Simulation summary

With PBEsol on HSE06 geometries, we obtain for a substitutional As impurity at the Ga site in zinc-blende GaP (charge -1, spin 1/2, about C3v symmetry, nucleus: P with 3 Ga at 2.32 Å, 3.17 Å from the atom with the most spin) (remark: a mean over unlike nuclei or directions; the isotropic part lacks core polarization; in a test radical the isotropic part was over 25% off the all-electron value) an isotropic ³¹P hyperfine coupling constant of 93.9 MHz and a ³¹P anisotropic hyperfine coupling constant b (A∥ = a + 2b) of 6.56 MHz.
Calculations on a surface Ru atom (bonded to 9 Ru, and to 2 C of the adsorbate; 0.1 Å above the adsorbate-free surface's top heavy atom) beside intact adsorbed 2,2,6,6-tetramethyl-3,5-heptanedione (enol) on adsorbate-free Ru (0001) facet (coverage 0.63 per nm²) with r2SCAN+rVV10 yield a shortest Ru–Ru bond length of 2.62 Å, a largest bond length d(Ru–Ru) of 2.86 Å, a d_min(Ru_surf–C_ads) of 2.14 Å and a max. Ru-C bond length (substrate-adsorbate) of 2.28 Å.
Calculations on acid hydrolysis of the Si–N bond in the silicon nitride cluster model Si(OH)₃-NHSiH₃ by H₃O⁺ in aqueous solution (4 further explicit waters, etchant at 1 mol/L, associative path) with r2SCAN-D4/SMD//B3LYP-D4 (remark: this method missed its lab check; in ωB97M-V/SMD it lies below a neighboring minimum, so is no barrier from that side) yield a TS2 free energy referenced to the free reactants (H-transfer step, T = 25 °C) of 16.2 kJ/mol.
Calculations on oxygen vacancy (V_O) in amorphous indium gallium zinc oxide with In:Ga:Zn = 3:2:1 (mean over sites) with DD-PBE0 + transition-state theory with r2SCAN prefactors (remark: a learned potential made the glass; not checked against measurements; leaves out hops that are too fast for the theory, which lowers the mean) yield a log10 of the vacancy hop rate (s⁻¹), lowest-barrier hop, charge state +2, 100 °C of 3.9.